Sc5Pd4Si6 (Immm), Ag substituting for Pd, 12.5% Ag / PBEsol (remark: doubtful: the average over energy may be far from the value at the Fermi level itself, and can even change the other way) / electronic density of states near the Fermi level (within about 0.4 eV): 0.335 states/eV per atom
Y₆RhZn (No. 12) / HSE06 / electronic density of states near the Fermi level (within about 0.4 eV): 0.923 states/eV per atom
Rb₂K₂OBr₂ (No. 139), neutral O vacancy defect, supercell size: 35 atoms, reference: pure elements / r²SCAN+D3(BJ)-ATM / formation energy E_f: 5.00 eV
Ga6PSb5 (P3m1) / HSE06 / calculated ε(lowest unoccupied) − ε(highest occupied): 0.079 eV
MgHgZn2Te4 (P3m1), (11-20) surface, 6.6 Å film / PBEsol / surface formation energy: 0.25 J/m2
MgZn₂O₃ (No. 119), neutral O vacancy defect (next to 2 Mg and 2 Zn), supercell size: 30 atoms, reference: pure elements / SevenNet-0 (machine-learned potential) / formation energy E_f: 5.44 eV
PdP₂S₆ (No. 5) / LDA (remark: doubtful: it includes the strain energy of another functional's geometry) / E_form: -0.35 eV atom⁻¹
W₃Ru₃Pt₂ (No. 47), neutral Pt vacancy defect, supercell size: 32 atoms, reference: pure elements / r²SCAN+SOC (remark: doubtful: it includes the strain energy of another functional's geometry) / formation energy E_f: 3.97 eV
MoV₄SSe₉ (No. 160) / rMS-RPBEl / electronic density of states near the Fermi level (within about 0.4 eV): 0.221 states/eV per atom / spin polarisation in the vicinity of the Fermi level: -11.98 % / maximum atom-resolved spin moment: 1.138 Bohr magnetons
Cd₂MnSbO₆ (No. 12), Hg substitutional on Cd, 1 out of 8 / HSE06 (remark: not the ground state) / calculated largest Eg near the Fermi energy: 2.722 eV / calculated ε(lowest unoccupied) − ε(highest occupied): 2.722 eV / net μ_spin per cell: 16 Bohr magnetons / maximum atom-resolved spin moment: 3.515 Bohr magnetons
ZrTa₃Al₂C₂ (No. 156), (112̄0) face, 7.8 Å thin film / MACE-MPA-0 (machine-learned potential) / surface formation energy: 2.41 J/m2
Ti₈AlS₉ (No. 160), two widely spaced dopants / PET-OMat-S (machine-learned potential) (remark: doubtful: the cell, or its vacuum, may be too small for this result) / E_int of the pair (< 0 for attraction): 0.051 eV
ordered Ba₀.₅Ca₀.₅S (No. 194), (112̄0) face, 6.2 Å thin film / r²SCAN+rVV10+SOC / electron affinity χ: 1.70 eV
ordered Ga₀.₇₅Al₀.₂₅Sb (No. 23), In substitutional on Ga (site 2 of 2), 1 out of 9 / rMS-RPBEl / electronic density of states near the Fermi level (within about 0.4 eV): 0.389 states/eV per atom
NiGaF₆ (No. 148), (101̄0) face, 5.6 Å thin film / r²SCAN / calculated Eg: 1.36 eV
Ta₈Pd (No. 139), (100) face, 14.4 Å thin film / HISS / work function: 3.83 eV